DFT results

* Nb3Fe2 [P4/mmm]: DFT-r2SCAN width of hyperbolic range 0.00 eV, mean interband ε2 from 800 to 2500 nm 56
* YCo2RhSi2 [Imma]: DFT-r2SCAN width of hyperbolic range 0.00 eV, mean interband ε2 from 800 to 2500 nm 36
* titanium [Fmmm]: DFT-r2SCAN width of hyperbolic range 0.00 eV, mean interband ε2 from 800 to 2500 nm 31
* Mg5Hf3 [P4/mmm]: DFT-r2SCAN width of hyperbolic range 0.00 eV, mean interband ε2 from 800 to 2500 nm 64
* ordered CaAg2Ga0.5Al1.5 [P-4m2]: DFT-r2SCAN width of hyperbolic range 0.00 eV, mean interband ε2 from 800 to 2500 nm 33
* Sr4YZn5 [P4/mmm]: DFT-r2SCAN width of hyperbolic range 0.00 eV, mean interband ε2 from 800 to 2500 nm 30
* Cu2AlTeSe2 [Cmc21]: DFT-r2SCAN width of hyperbolic range 0.00 eV, mean interband ε2 from 800 to 2500 nm 8.8
* Pt2AgIn2 [P4/mbm]: DFT-r2SCAN width of hyperbolic range 0.00 eV, mean interband ε2 from 800 to 2500 nm 21